rhombohedral ZnSc3N [R-3c, #167], (10-10) facet, 7.1 Å film by optB88-vdW (remark: doubtful: it includes the strain energy of another functional's geometry) → surface energy 2.06 J/m2
rhombohedral NbTiC [R3m, #160], (11-20) facet, 7.7 Å film by PBEsol → surface energy 3.29 J/m2
cubic RhRuZrHf [F-43m, #216], (110) facet, 4.6 Å film by HISS+SOC (remark: doubtful: it includes the strain energy of another functional's geometry) → surface energy 1.91 J/m2
monoclinic ZnLiNaSe2 [C2/m, #12], (010) facet, 6.1 Å film by r2SCAN+rVV10+SOC (remark: doubtful: it includes the strain energy of another functional's geometry) → surface energy 0.63 J/m2
tetragonal PdTi4 [I4/mmm, #139], (001) facet, 8.5 Å film by r2SCAN+SOC → surface energy 1.70 J/m2
tetragonal PdTa [P4/nmm, #129], (110) facet, 9.3 Å film by MACE-MPA-0 (machine-learned potential) → surface energy 1.93 J/m2
orthorhombic ZnCaO2 [Pnma, #62], (001) facet, 5.3 Å film by HSE06 → surface energy 0.83 J/m2
TaMoSi [P-62m], (10-10) surface, 6.0 Å film by PBEsol → surface energy 3.01 J/m2
rhombohedral AlTiN2 [R-3m, #166], (11-20) facet, 4.3 Å film by r2SCAN → surface energy 3.25 J/m2
rhombohedral CaSrNI [R-3m, #166], (11-20) facet, 9.6 Å film by HISS (remark: doubtful: it includes the strain energy of another functional's geometry) → surface energy 0.59 J/m2
hexagonal Pt2SrGe [P63/mmc, #194], (10-10) facet, 7.5 Å film by WC (remark: doubtful: it includes the strain energy of another functional's geometry) → surface energy 1.52 J/m2
Au2Zn3 [Fdd2], (100) surface, 9.2 Å film by HSE06 (remark: doubtful: it includes the strain energy of another functional's geometry) → surface energy 0.71 J/m2